[HSE06] (112)-oriented Sr2ZnF6 surface (Cmce), terminated by F (out of SrF2), with F and Sr beneath, from the bulk band edges: ionization energy = 8.50 eV
[r2SCAN+rVV10] (110)-oriented ordered Mg0.25Hg0.25Zn0.5Se surface (I-42m), MgHgSe2-terminated, with Zn2Se2 beneath, from the bulk band edges: ionization energy = 5.92 eV
[r2SCAN] lanthanum oxyorthosilicate (La2SiO5) (C2/c), (20-1) surface plane, terminated by half a layer of O, with O beneath, from the bulk band edges: ionization energy = 6.24 eV
[HSE06] (101)-oriented CuGaTeS surface (I212121), Te-terminated, with Ga beneath, from the bulk band edges: ionization energy = 5.29 eV
[r2SCAN] (110)-oriented LiLa4CuO8 surface (Cmmm), terminated by half a layer of Li, with La beneath, from the bulk band edges: ionization energy = 3.45 eV
[r2SCAN] (11-20)-oriented Ca3IrO6 surface (R-3), terminated by half a layer of O, with Ca, 2 O, Ca, 2 O, 2 Ir, 2 O, Ca, 2 O, Ca, 2 O and 2 Ca beneath, from the bulk band edges: ionization energy = 5.06 eV
[HSE06] (10-1)-oriented Sr5CaSe6 surface (C2/m), Sr5CaSe6-terminated, with Sr5CaSe6 beneath, from the bulk band edges: ionization energy = 5.06 eV
[r2SCAN] (110)-oriented AgZn2GaSe4 surface (I-42m), Se-terminated, with 2 Zn beneath, from the bulk band edges: ionization energy = 5.90 eV
[HSE06] (2-1-14)-oriented SrIr2O6 surface (P-31m), terminated by SrO (out of SrIr2O2), with 2 O, Ir2O (out of SrIr2O2) and 2 O beneath, from the bulk band edges: ionization energy = 5.59 eV
[HSE06] sodium hexafluoroantimonate (NaSbF6) (Fm-3m), (100) surface plane, F-terminated, with NaSbF4 beneath, from the bulk band edges: ionization energy = 11.77 eV
[HSE06] gamma-Ge3N4 (Fd-3m), (111) surface, ending in half a plane of Ge over Ge and 4 N, from the bulk band edges: ionization energy = 6.49 eV
[HSE06] GaAl2P3 (Cc), (33-1) surface, ending in GaAl2P3 over GaAl2P3, from the bulk band edges: ionization energy = 6.07 eV
[HSE06] (110)-oriented ordered AgInTe0.5Se1.5 surface (C2), Ag-terminated, with Se beneath, from the bulk band edges: ionization energy = 5.86 eV
[HSE06] CaMn2Bi2 (P21/m), (100) surface, ending in Ca over 2 Bi, from the bulk band edges: ionization energy = 2.00 eV
[HSE06] NaH3Se2O6 (P21/c), (10-1) surface, ending in H (out of HO) over O, O (out of HO), O, NaHSe2, O and HO, from the bulk band edges: ionization energy = 8.04 eV
[HSE06] (10-10)-oriented aluminum phosphate-31 surface, terminated by O (out of 4 O), with AlPO, O, 3 O (out of 4 O) and AlPO3 beneath, from the bulk band edges: ionization energy = 11.36 eV
[r2SCAN+U] Ba2La2NiTe2O12 (R-3), (10-17) surface, ending in half a plane of O over O, from the bulk band edges: ionization energy = 6.81 eV
[HSE06] (101)-oriented Sr2Cu2ZnO2S2 surface (I4/mmm), terminated by half a layer of ZnO, with S beneath, from the bulk band edges: ionization energy = 4.84 eV
[r2SCAN] weberite-type La3TaO7 (Cmcm), (001) surface, ending in La2O3 over 2 O, from the bulk band edges: ionization energy = 4.27 eV
[HSE06] (001)-oriented AsSe2 surface (C2), Se-terminated, with AsSe beneath, from the bulk band edges: ionization energy = 5.42 eV
[HSE06] (310)-oriented Mg3NiO4 surface (Pm-3m), MgNiO2-terminated, with Mg2O2 beneath, from the bulk band edges: ionization energy = 6.06 eV
[HSE06] (110)-oriented AgMg2AlSe4 surface (I-42m), Se-terminated, with 2 Mg beneath, from the bulk band edges: ionization energy = 6.56 eV
[r2SCAN+rVV10] (110)-oriented Ga2SnTe surface (I-42d), Ga2SnTe-terminated, with Ga2SnTe beneath, from the bulk band edges: ionization energy = 4.60 eV
[r2SCAN+rVV10] (01-18)-oriented ordered Hg0.5Cd0.5S surface (R3m), terminated by HgS (out of HgCdS2), with HgCdS2 beneath, from the bulk band edges: ionization energy = 6.09 eV
[HSE06] (11-20)-oriented Co2Sn3Te3 surface (R-3), terminated by 2 Sn, with 2 Te beneath, from the bulk band edges: ionization energy = 4.92 eV
[HSE06] (100)-oriented CaAgSb surface (Pnma), Ca-terminated, with Ag beneath, from the bulk band edges (remark: The ionisation energy lies outside the usual range, so it may be wrong): ionization energy = 1.91 eV
[HSE06] (001)-oriented HfSe2S surface (P21/m), terminated by 2 Se, with Hf beneath, from the bulk band edges: ionization energy = 6.05 eV
[r2SCAN] (101)-oriented Ti2Pt2AlSb surface (I-42d), terminated by half a layer of Pt, with TiSb beneath, from the bulk band edges: ionization energy = 4.59 eV
[HSE06] Mn2O(BO3) (P21/c), (10-1) surface plane, terminated by O (out of Mn2O3B), with Mn2O2B (out of Mn2O3B) and O beneath, from the bulk band edges: ionization energy = 5.64 eV
[r2SCAN+U] Ca2CoSbO6 (P21/c), (001) surface, ending in 2 O over CoSb, from the bulk band edges: ionization energy = 6.60 eV
[r2SCAN+rVV10] (001)-oriented ZnMnAl4Se8 surface (P-4), terminated by half a layer of Al, with 2 Se and ZnAl beneath, from the bulk band edges: ionization energy = 7.23 eV
[HSE06] (001)-oriented LiTbO2 surface (Pnma), Li-terminated, with half a layer of O, O and Tb beneath, from the bulk band edges (remark: 4f levels left out): ionization energy = 5.92 eV